crystal & symmetry & case & functional & remark & result \\
\hline
Li2PtSn & F-43m, No. 216 & - & hybrid DFT (HSE06) & - & volume 15.6 Å³ per atom \\
Pd4Ag3Au & R-3m, No. 166 & - & HISS & - & density of states within about 0.4 eV of the Fermi level 0.310 states/eV per atom; energy of mixing from PdAg and PdAu in the R-3m structure -12.55 meV/atom \\
Hf2ZrMoSe8 & C2/m & - & HISS & not the ground state & net moment 0.17 μB per atom \\
Rh2O3(II)-type gallium oxide & - & biaxial ε∥ = +1%, (010) plane & DFT (r2SCAN) & - & energy relative to the unstrained cell 2.464 meV/atom; mean in-plane stress, positive in tension 4.131 GPa \\
Ca2PtNi3 & R-3m, No. 166 & - & DFT (LDA) & - & energy of formation -0.48 eV per atom \\
Pt5IrGe2Si & Amm2, No. 38 & - & SevenNet-0 (machine-learned potential) & doubtful: it relaxed to a cell whose proportions differ from the given one's by over 8% & volume 15.7 Å³ per atom \\
AgBi3S6 & P-1, No. 2 & uniaxial strain ∥ [010]: -1.6% & DFT (r2SCAN) & without LO-TO splitting & top optical phonon 333 cm⁻¹ \\
LaAlS2 & P21/m, No. 11 & - & DFT (r2SCAN) & - & density 4.394 g/cm³; mean distance to the nearest neighbour 2.533 Å; lattice constant a 5.835 Å; lattice constant b 3.983 Å; lattice constant c 7.968 Å; β of the conventional cell 110.2 ° \\
TiNBr & R-3m & -3% uniaxial strain along [11-20] & MACE-MPA-0+D3(BJ) (machine-learned potential) & - & energy relative to the unstrained cell 4.957 meV/atom; uniaxial stress, positive in tension -3.244 GPa \\
K2NiF2Br2 & C2/m, No. 12 & - & hybrid DFT (HSE06) & - & energy of formation -2.12 eV per atom \\
ZnCd3S2Se2 & R3m, No. 160 & - & DFT (r2SCAN) & - & energy of formation -0.66 eV per atom \\
zinc metasilicate ilmenite & - & - & LDA+U & - & theoretical band gap 4.20 eV \\
CaPdSiN & P4/nmm, No. 129 & - & DFT (PBEsol) & doubtful: the k-mesh, or the interpolation on it, may be too coarse & density of states within about 0.2 eV of the Fermi level 0.166 states/eV per atom \\
YMn2SiP & I4mm, No. 107 & - & MACE-MPA-0 (machine-learned potential) & - & elastic constant C44 80.62 GPa; Poisson's ratio (Hill average) 0.245; longitudinal speed of sound in a polycrystal 6.233 km/s; transverse speed of sound in a polycrystal 3.620 km/s; elastic Debye temperature 485.5 K \\
Cs2ThBr2I4 & C2/m, No. 12 & - & PET-MAD-S 1.6 (machine-learned potential) & without LO-TO splitting & top optical phonon 182 cm⁻¹ \\
GaAl3P2As2 & Pmm2, No. 25 & under 3 GPa & DFT (PBEsol) & - & volume 20.8 Å³ per atom \\
AgCuAl2O4 & P-6m2 & -2.4% biaxial strain in the (0001) plane & DFT (PBEsol) & without LO-TO splitting & top optical phonon 839 cm⁻¹ \\
CoI3 & R-3, No. 148 & under 1.5 GPa & PBEsol+DMFT & - & largest lasting moment of a d shell in the paramagnet 0.000 μB; largest instantaneous moment of a d shell 1.292 μB \\
NbNi2 & Immm, No. 71 & biaxial ε∥ = +1.2%, (001) plane & LDA (VWN) & - & theoretical band gap 0.00 eV \\
RbBe4As3 & P4/mmm, No. 123 & - & DFT (PBEsol) & - & theoretical smallest direct gap 0.744 eV \\
BeCd3Te3Se & R3m, No. 160 & - & MACE-MPA-0+D3(BJ) (machine-learned potential) & - & transverse speed of sound in a polycrystal 1.586 km/s; elastic Debye temperature 171.9 K \\
PdZnAgCu & P4mm, No. 99 & - & PET-OMAD-S (machine-learned potential) & - & bulk modulus 138 GPa \\
CaBeSbH & P3m1, No. 156 & - & hybrid DFT (HSE06) & - & theoretical band gap 1.86 eV \\
In2MnZnF6 & Fm-3m & -1% biaxial strain in the (110) plane & hybrid DFT (HSE06) & - & theoretical band gap 3.70 eV \\